Fe₂TiSi₃ [Cmmm] by LDA => K0 180 GPa